Computed values

NaLi4CuAs2 (R-3m)
functional: r2SCAN
volume: 17.9 Å3/atom

Mg3WN4 (Pmn21)
functional: HSE06
volume: 12.9 Å3/atom

Ba3Zn2Sc2As2O5 (I4/mmm)
functional: HSE06
volume: 17.8 Å3/atom

Hf11MoN16 (P-4)
functional: r2SCANh
volume: 10.6 Å3/atom